Simulation summary

ordered NbSe1.5Te0.5, nanosheet | r²SCAN (remark: doubtful) | WF 5.55 eV
KYSn2O6 (Fm-3m) | MACE-MPA-0 (machine-learned potential) | modulus of rigidity (Hill average) 87.62 GPa | polycrystalline Young's modulus (Hill) 219.9 GPa | ΔE relative to Amm2 168.6 meV/atom | Poisson's ratio (Voigt–Reuss–Hill average) 0.255 | isotropic aggregate V_P 6.844 km s⁻¹ | transverse sound velocity v_t of the polycrystalline aggregate 3.925 km s⁻¹
PdAg2H2 (No. 139) | LDA (remark: doubtful: it includes the strain energy of another functional's geometry) | formation energy per atom 0.02 eV per atom
LaLuAl2O6 (I-42m), +3.6% uniaxial strain along [001] | PBEsol | m_h* (harmonic average over directions) 0.916 mₑ
CrFeSiGe (No. 4), -0.5% (100) biaxial strain | PBEsol | V/N 11.9 Å^3/atom
CuTi (No. 221), in the unit cell of ScCu | PBE (remark: doubtful) | DOS within ~0.2 eV of E_F 0.836 states/eV per atom | DOS spin polarization near E_F 1.09 %
HfTiO4 (P-4m2), on the lattice of HfSnO4 | GW (G₀W₀@PBE) | computed band gap E_g 3.59 eV; vs experimental value: HfTiO4 (orthorhombic, Pbcn): optical gap 3.42 eV (film, as deposited, indirect allowed transition, XPS Hf:Ti 0.48:0.52, optical absorption)
ordered Ga0.5Al0.5N (No. 156) | r²SCAN | V/N 11.1 Å^3/atom
InCuAg2 (No. 156) | MACE-MPA-0 (machine-learned potential) | C44 28.35 GPa | Poisson's ratio (Voigt–Reuss–Hill average) 0.380 | isotropic aggregate V_P 3.328 km s⁻¹ | transverse sound velocity v_t of the polycrystalline aggregate 1.465 km s⁻¹ | Debye temperature derived from elastic moduli 187.0 K
Ga2AlB3N6 (R3), at 1.5 GPa | LDA | CBM effective mass 0.44 mₑ
InScO3 (No. 167) | PBE | V/N 12.7 Å^3/atom
bismuth tantalate (No. 115) | PBE | density 9.840 g/cc | average distance from each atom to its closest neighbor 2.140 angstrom | a 3.611 angstrom | c-axis lattice parameter 5.874 angstrom | average distance from the Ta site to its 4 nearest neighbors 2.006 angstrom; vs experimental value: BiTaO4 (phase not stated): density 9.149 g/cm³ (from XRD lattice parameters)